monoclinic Fe2Pt8Ag (space group C2/m, No. 12) | r²SCAN with spin–orbit coupling | orbital magnetic moment of iron with spins along the b axis: 0.063 Bohr magnetons | orbital magnetic moment of silver with spins along the b axis: -0.007 Bohr magnetons | Fe orbital moment for magnetization along [−0.04 0 1]: 0.071 Bohr magnetons | Ag orbital moment for magnetization along [−0.04 0 1]: -0.004 Bohr magnetons
tetragonal MgFeGe4 (space group I4/mcm, No. 140) | r²SCAN with spin–orbit coupling | MCA constant: -0.31 MJ/m³ | magnetocrystalline anisotropy energy: -0.19 meV per magnetic atom
monoclinic KCuVCl6 (space group C2, No. 5) | r²SCAN with spin–orbit coupling | Cu orbital moment for magnetization along [0.64 0 1]: 0.025 Bohr magnetons | V orbital moment for magnetization along [0.64 0 1]: -0.036 Bohr magnetons
monoclinic U2(C2O4)F6·2H2O (space group C2/c, No. 15), at 300 K | r²SCAN+U | four-phonon scattering as a percentage of all scattering of heat-carrying phonons: 9 | percentage contribution of tunneling to thermal conductivity: 17
hexagonal VMnGa (space group P6_3/mmc, No. 194) | r²SCAN with spin–orbit coupling | orbital moment per Mn atom (M ∥ c): 0.009 Bohr magnetons | Mn orbital magnetic moment (spin quantization axis along a): 0.015 Bohr magnetons
orthorhombic CaAg2SiSe4 (space group I222, No. 23), phosphorus at the silicon position | HSE06 | (+1/-1) transition level above the valence band: 0.23 eV | (+1/-1) transition level below the conduction band: 0.57 eV
orthorhombic SrZnMnSe3 (space group Cmcm, No. 63) | r²SCAN | Weiss temperature: -66 K
HoTaO4 (space group C2/c), W on Ta's site, in the growth that favours it most | r²SCAN with HSE06 band edges (remark: further charges may be stable) | defect formation energy at mid-gap: -0.68 eV
hexagonal La2O3, diffusion of oxygen-site fluorine via oxygen vacancies, q=+1 | r²SCAN (remark: only the highest hops were relaxed with spin polarisation) | energy barrier for migration in at least the [1 0 0] direction: 1.50 eV | energy of the highest saddle point for an impurity jump: 1.20 eV
orthorhombic WRuRhIr (space group Pmmm, No. 47), recoil-free γ-ray resonance absorption by iridium-193 | r²SCAN | Ir Mössbauer ΔEQ: 0.60 mm/s | principal EFG component Vzz at the Ir site: 3.81 ×10²¹ V/m² | asymmetry parameter η of the Ir EFG tensor: 0.34
monoclinic Na3CaPu2S6 (space group C2/m, No. 12) | HSE06 | computed energy band gap: 1.19 eV
TiP-type HfP, free holes | r²SCAN with spin–orbit coupling (remark: The undoped crystal's own electrons and holes change the coefficient by 10 μV/K or more up to 10²¹ per cm³ at 300 K, up to 10²¹ at 600 K and up to 10²¹ at 900 K, and the second set's often at heavier doping and lower temperature too. Those values, of which some even have their sign reversed, hang on the overlap, and on giving electrons and holes the same relaxation time. r2SCAN can close a real gap) | Seebeck coefficient at room temperature and a carrier concentration of 1e+18 cm⁻³: -15 uV/K | Seebeck coefficient at room temperature and a carrier concentration of 1e+19 cm⁻³: -15 uV/K